Task: estimate the r²SCAN + spin-orbit coupling result for n-type carriers in Ag2ZnSnTe3S (space group Cm) (remark: The undoped crystal's own electrons and holes change the coefficient by 10 μV/K or more up to 10¹⁸ per cm³ at 300 K, up to 10¹⁹ at 600 K and up to 10²⁰ at 900 K, and the second set's often at heavier doping and lower temperature too. Those values hang on the gap, and on giving electrons and holes the same relaxation time. r2SCAN usually makes a gap too narrow. HSE06 gives these bands a gap of 0.39 eV).
Answer: thermopower at 900 K for a doping level of 1e+18 cm⁻³ -35 μV K⁻¹, thermopower at 900 K for a doping level of 1e+19 cm⁻³ -58 μV K⁻¹ and thermopower at 900 K for a doping level of 1e+20 cm⁻³ -138 μV K⁻¹

Task: estimate the r²SCAN result for Ag6PdF12 (space group R-3) (remark: may be too low, without LO-TO splitting).
Answer: ω_max 539 cm-1

Task: estimate the r²SCAN result for ordered AlAs0.5P0.5 (space group P-4m2).
Answer: refractive index for light polarized perpendicular to the c axis 2.783 and n (E ∥ c) 2.786

Task: estimate the HSE06 + spin-orbit coupling result for SrGa2Te4 (space group I422).
Answer: S (undoped, 600 K) -234 μV K⁻¹ and S (undoped, 900 K) -199 μV K⁻¹

Task: estimate the HSE result for SnNbF7 (space group P21/m).
Answer: ε_inf 3.00, index of refraction (n) 1.73, double refraction 0.029, reflectance in the transparent region below the gap 0.072 and high-frequency polarizability α∞ 11.4 Å³ per formula unit

Q: What does r²SCAN+U give for RbMnCl3·2H2O (space group P-1)?
A: The energy above the convex hull is 0.0 meV atom⁻¹ and the crystal density is 2.63 g/cm3.
Measurements on RbMnCl3·2H2O (P-1) find a density of 2.61 g/cm³ (β, calculated from unit cell, X-ray density).

Q: What does r²SCAN+U+rVV10 and r²SCAN+U give for NaMo6Cl13 (space group P-1)?
A: The hole–LO-phonon Fröhlich coupling αh is 3.79, the hole polaron binding energy is 112 meV and the effective longitudinal optical phonon frequency is 28 meV.

Task: estimate the r²SCAN result for LiNbO3-type MgTiO3.
Answer: Kurtz–Perry effective second-harmonic generation coefficient dKP 11.5 pm/V, largest nonlinear optical coefficient d with fundamental and second harmonic polarised in the same direction 22.2 pm/V and Miller's delta 0.229 pm/V

Task: estimate the PBEsol + spin-orbit coupling result for PdPtAuIn (space group Pmmm).
Answer: maximum phonon energy 23 meV

Task: estimate the r²SCAN result for NaSr3RuO6 (space group R-3c) (temp. 600 K).
Answer: cubic force at classical thermal amplitudes (% of harmonic) 23, four-phonon scattering as a percentage of all scattering of heat-carrying phonons 10 and percent of lattice heat conduction due to interband phonon tunneling 18

Q: What does r²SCAN+rVV10 give for RbCdBr3 (space group Pnma) (temp. 300 K)?
A: The median group velocity vg of the heat carriers in the direction of maximum thermal conductivity is 1.1 km/s and the median lifetime of heat-carrying phonons along the direction of highest thermal conductivity is 4.2 ps.

Task: estimate the r²SCAN+U result for CoSi(BO3)2 (space group R-3) (temp. 300 K).
Answer: lattice heat conductivity 21 W m⁻¹ K⁻¹, monoisotopic lattice thermal conductivity 21 W m⁻¹ K⁻¹, lattice thermal conductivity at a grain size of 100 nm 13 W m⁻¹ K⁻¹, lattice thermal diffusivity αL 7.3 mm²/s, volumetric heat capacity at constant volume 2.85 MJ/(m³ K) and specific-heat-weighted anharmonic phonon linewidth in percent of frequency 0.79

Task: estimate the r²SCAN result for NaBeAs (space group P63/mmc).
Answer: calculated minimum direct band gap 1.97 eV

Task: estimate the r²SCAN+U result for Fe2P2O7 (space group P21/c).
Answer: magnetic moment per atom 0.00 Bohr magnetons per atom

Task: estimate the r²SCAN+rVV10 and r²SCAN result for WMoSe4 (space group P-6m2).
Answer: wavenumber ν̃ of the most intense IR line 287 cm-1, integrated intensity of the strongest infrared absorption band 84.3 km/mol, total integrated IR intensity 124 km/mol and highest LO frequency of the IR-active modes 355 cm-1

Task: estimate the r²SCAN+rVV10 and r²SCAN result for Ca(N2H4)2(BH4)2 (space group C2/m).
Answer: conduction-band Fröhlich electron–phonon coupling constant 3.50, binding energy of the electron polaron 159 meV, polaron-renormalized electron effective mass 2.2 mₑ and effective longitudinal optical phonon frequency 43 meV